Calculated properties

| Crystal | System | Theory | Remark | Lower limit of the log10 uptake rate ratio (bare Ge/SiO2) at 400 °C | Lower limit of the log10 uptake rate ratio (bare Ge/SiO2) at 500 °C | Lower limit of the log10 uptake rate ratio (bare Ge/SiO2) at 600 °C | Upper limit of the log10 uptake rate ratio, bare Ge vs. SiO2, at 400 °C | Upper limit of the log10 uptake rate ratio, bare Ge vs. SiO2, at 500 °C | Upper limit of the log10 uptake rate ratio, bare Ge vs. SiO2, at 600 °C |
|---|---|---|---|---|---|---|---|---|---|
| clean p(2×2)-reconstructed Ge(100) surface with asymmetric dimers compared with amorphous SiO2 bearing 4.1 OH groups per nm² | initial uptake of GeH4 with no inhibitor, precursor at 10 Pa | transition-state theory on optB88-vdW//r2SCAN+rVV10 (no better than guessing on published processes) | r2SCAN+rVV10 missed its lab check on sticking probabilities; first steps on ideal surfaces, not a film's selectivity; one patch of a glass that a learned potential made; the limits are for a further step that takes 1 s or no time; the reference surface relaxed to a lower form; the slab has a lower form; this approach missed its lab check on selectivity; uptake on bare Ge may be too low | 5.7 | 3.4 | 1.7 | 7.7 | 6.8 | 6.1 |